Calculated properties

Within optB86b-vdW, PbSn3O4 (Amm2) (remark: doubtful: the gap is so narrow that the bands may be inverted) is found to have a conduction-band effective mass of 0.26 m₀.
Within r2SCAN meta-GGA, a neutral barium-site vacancy in Ba$_{2}$ZrTiO$_{6}$ (Fm-3m, no. 225) (40-atom host supercell) (remark: doubtful: the moment doesn't fit the electron count, so bands are partly filled on this k-mesh) is found to have a net spin magnetization integrated over the cell of 0.667 Bohr magnetons and a maximum local spin moment of 0.032 Bohr magnetons.
Tellurium incorporated on the bromine sublattice in B2 CsBr (1 of 16 replaced) was studied in DFT (PBEsol), where its net spin magnetization integrated over the cell equals 1 Bohr magnetons and its maximum local spin moment equals 0.331 Bohr magnetons.
Pb$_{2}$SSe (11-20) (R-3m, no. 166) (8.5 Å thin film) was studied in HSE06 hybrid DFT, where its electron affinity equals 3.23 eV.
Within SevenNet-l3i5 (machine-learned potential), Al$_{3}$FeCo$_{2}$Ni$_{2}$ (I4mm, no. 107) is found to have a modulus of rigidity (Hill average) of 56.60 GPa, a Young's modulus (Voigt–Reuss–Hill average) of 153.2 GPa, a largest normal-mode wavenumber at the simulation cell's Brillouin-zone center of 315.0 cm^-1, a Voigt-Reuss-Hill Poisson ratio ν$_{VRH}$ of 0.353, a longitudinal sound velocity v$_{l}$ (polycrystalline) of 6.200 km/s and a polycrystalline transverse sound velocity of 2.953 km/s.
A neutral Zn vacancy in CaZn2P2 (P-3m1) (30-atom cell) was studied in DFT (PBEsol), where its average outward displacement of the defect's nearest neighbors equals -0.004 Å and its maximum host-atom displacement Δr$_{max}$ equals 0.115 Å.
Within PBE+D3(BJ), aluminum incorporated on the silicon sublattice in β-SiC (1 of 16 replaced) (remark: doubtful) is found to have a net spin magnetization integrated over the cell of 0.199 Bohr magnetons and a maximum local spin moment of 0.016 Bohr magnetons.
A neutral Ni vacancy in nickeline (NiAs) (P63/mmc) (32-atom cell, Ni-rich) was studied in SevenNet-l3i5 (machine-learned potential), where its E$_{f}$ equals 0.69 eV.
Within DFT (PBE), ZrSiN$_{2}$O (Cc, no. 9) is found to have a lattice constant a of 10.17 Å, a unit-cell parameter b of 5.727 Å, a unit-cell parameter c of 5.380 Å, a calculated density of 3.465 g/cm³, an average nearest-neighbour interatomic distance of 1.740 Å and a conventional unit cell angle β of 91.36 °.
The (100) surface of ZrBrCl (P4/nmm) (9.3 Å film) was studied in DFT (PBE), where its calculated VBM–CBM gap equals 0.00 eV.
A neutral aluminum-site vacancy (site 3 of 5) in NbWAl$_{10}$ (P312, no. 149) (36-atom host supercell) was studied in DFT (PBE) (remark: doubtful: the average over energy may be far from the value at the Fermi level itself, and can even change the other way), where its electronic DOS in a window of about ±0.4 eV centered on the Fermi energy equals 0.339 states/eV per atom.
The (100) surface of In2GaPAs2 (Imm2) (4.2 Å film) was studied in PW91 (remark: doubtful: it includes the strain energy of another functional's geometry), where its surface energy σ equals 0.41 J/m2.
Within DFT (PBE), bcc K (110) (11.1 Å thin film) (remark: doubtful: the k-mesh, or the interpolation on it, may be too coarse) is found to have a work function φ of 2.44 eV. Measurements on it find a work function of 2.39 eV (single crystal, (110) face).
C substituting for N (next to 3 Ti and 3 Zr) in ZrTi2Cr2N5 (R3m) (6.67% C) was studied in DFT (PBEsol), where its lattice constant a equals 3.025 Å, its unit-cell parameter c equals 36.05 Å, its average of the 6 shortest interatomic distances from the doping site equals 2.163 Å and its relative change in mean atomic volume equals 0.584 %.
Li2Ga2TaVS8 (C2/m) was studied in MACE-MPA-0 (machine-learned potential), where its heat of formation equals -0.88 eV atom⁻¹.
Within DFT (PBE), tin incorporated on the aluminum sublattice in BaAlGe (P-6m2, no. 187) (ε$_{biaxial}$ = +2.25%, strain plane (0001) in the ordered-cell basis, doping level 1/8) is found to have a substitution energy of -0.04 eV.
Within DFT (PBEsol), Pb10ZnCdTe12 (C2/m) (remark: doubtful: the cell and its end members may not have kept one structure) is found to have an energy relative to the composition-weighted average of Pb$_{5}$ZnTe$_{6}$ and Pb$_{5}$CdTe$_{6}$ in their C2/m forms of 0.362 meV atom⁻¹.
The (0001) surface of hexagonal-diamond Ge (P63/mmc) (6.7 Å film, hydrogen-capped) was studied in rSCAN, where its electron affinity equals 4.11 eV.
Ni$_{4}$AgCuSn$_{2}$ (P4/mmm, no. 123) was studied in DFT (PBE), where its incompressibility equals 140 GPa.
Within DFT (PBE), MnCoAs (P-62m, no. 189) is found to have an electronic DOS in a window of about ±0.4 eV centered on the Fermi energy of 0.666 states/eV per atom, a spin polarization near the Fermi level of -38.69 % and a maximum local spin moment of 3.083 Bohr magnetons.
Within MACE-MPA-0 (machine-learned potential), HfTi$_{2}$ (100) (C2/m, no. 12) (10.6 Å thin film) is found to have a surface energy σ of 1.95 J/m2.
Within DFT-LDA, a 2D sheet of HfZrS$_{4}$ (C2/m, no. 12) (layer count 1) is found to have an IP of 6.56 eV.
Within r2SCAN meta-GGA, the (001) surface of Fe4Co (C2/c) (4.4 Å film) (remark: doubtful) is found to have a work function φ of 4.57 eV.
Within r²SCAN+rVV10, a 2D sheet of TaSnS$_{2}$Se$_{2}$ (Pm, no. 6) (layer count 1) (remark: doubtful: it includes the strain energy of another functional's geometry) is found to have a heat of formation of -0.69 eV atom⁻¹.